r2SCAN ΔSCF run on low-density a-InGaZnO4 (ρ = 5.53 g/cm³), In atom (with a share of the trapped electrons; neighbours O at 2.15, 2.17, 2.18 and 2.52 Å; nearest metal In at 2.77 Å; 2.07 Å from the defect) at an O vacancy holding one H (charge -1; as H on metal; the missing O was bonded to 2 In and 1 Ga; nearest metals In at 1.4 Å, In at 2.1 Å, Ga at 2.7 Å, Ga at 3.2 Å and Zn at 3.2 Å) (remark: not checked against measurements; a learned potential made the glass; it may ionize in a larger cell; metals trap two of the electrons, and in HSE06 such forms are almost never as stable as charge +1; without the cell's charged background, about 0.2 eV higher per unit of positive charge) finished: indium 3d core-level binding energy minus its mean value in the film without defects = -0.53 eV